DFT results

With r2SCAN+rVV10, we obtain for a surface Zr atom (bonded to 6 O, and to O of the adsorbate; 1.1 Å below the adsorbate-free surface's top heavy atom) beside reacted SOCl2 (split into ClOS (on O and Zr) and Cl (on Zr)) on clean monoclinic ZrO2(-111) slab (coverage 0.75 per nm²) (remark: other products may be lower) a shortest Zr–O bond length of 2.06 Å, a longest Zr–O bond length of 2.26 Å and a length of the Zr-O bond to the adsorbed species of 2.43 Å.